monoclinic ZrO2 [P21/c], Se on O's site, charge -1, spin 1/2, on the O site with 3 Zr at a mean 2.09 Å, about C1 symmetry, nucleus: Zr with 7 O at 2.06 to 2.31 Å, 5.59 Å from the atom with the most spin by r2SCAN on HSE06 geometries (remark: not checked against measurements) => ⁹¹Zr quadrupole coupling constant C_Q -25.4 MHz
ZrHfO4 [Pc, #7], H_i–Ta_Hf pair, polar orthorhombic phase, Hf and Zr in alternate (001) planes, charge +1, spin 1/2, about C1 symmetry, nucleus: Zr with 7 O at 2.04 to 2.25 Å, 3.46 Å from the atom with the most spin by PBEsol on HSE06 geometries (remark: not checked against measurements; this charge is never the stable one; the sign means little, as η is near 1) => ⁹¹Zr quadrupole coupling constant C_Q -19.7 MHz
zircon-type ZrSiO4, Al_Si–Al_Si pair, charge -1, spin 1/2, about Cs symmetry, nucleus: Zr with 8 O at 2.11 to 2.34 Å, 2.34 Å from the atom with the most spin by PBEsol on HSE06 geometries (remark: this charge is never the stable one) => ⁹¹Zr quadrupole coupling constant C_Q -13.9 MHz, site spin magnetisation (Voronoi-cell integration) -0.008 electrons
monoclinic HfO2 [P21/c, #14], Zr_Hf–Ti_Hf pair, charge +1, spin 1/2, about C1 symmetry, nucleus: Zr with 7 O at 2.03 to 2.24 Å, part of the defect, 2.24 Å from the atom with the most spin by r2SCAN on HSE06 geometries (remark: not checked against measurements) => ⁹¹Zr quadrupole coupling constant C_Q -33.2 MHz